an O vacancy near the interface of amorphous SiO2 on amorphous InGaZnO4 (model 2) (0.4 Å into the amorphous SiO2 from interface 1) was studied in HSE (remark: one site in one model; one charge is only metastable; includes a wider rearrangement of the stack; this method missed its lab check), where its ε(0/-1) − E_VBM, a-InGaZnO4 equals 4.43 eV and its ε(0/-2) − E_VBM, a-InGaZnO4 equals 3.89 eV.
Within TASK, an O vacancy next to 2 substitutional N on 2 neighboring O sites, near the interface of amorphous Al2O3 on amorphous InGaZnO4 (z = 5.1 Å into amorphous Al2O3, with z = 0 at interface 1) (remark: one site in one model; the glass itself may hold the carrier; the defect moves or rebonds away from this site; an unsure charge correction; the same calculation in HSE06 missed its lab check) is found to have an ε(+6/+5) − E_VBM, a-InGaZnO4 of 0.26 eV.